Simulation summary

monoclinic ZrO2 in P21/c, Mo on Zr's site, charge +1, spin 1/2, about C1 symmetry, nucleus: Zr with 7 O at 2.03 to 2.28 Å, 3.32 Å from the atom with the most spin / r²SCAN on HSE06 geometries (remark: hardly checked against measurements for such a metal; the isotropic part lacks core polarization; in a test radical the isotropic part was over 25% off the all-electron value) / axial ⁹¹Zr hyperfine coupling b (A∥ = a + 2b): -0.57 MHz